Computed values

Hf2TiO6 in P2_1/c
functional: hybrid DFT (HSE06)
calculated least direct gap: 4.50 eV
calculated band gap with spin-orbit coupling: 4.50 eV

Bi2Se2S in Pnma
functional: hybrid DFT (HSE06)
calculated least direct gap: 1.56 eV

NbSiP(001) in P4/nmm, slab: large
functional: BEEF-vdW, on RPBE's structures
adsorption energy of H by BEEF-vdW: -0.28 eV

RbLi2Mn2SiAs in P4/nmm
functional: DFT (r2SCAN)
formation energy: -0.4 eV/atom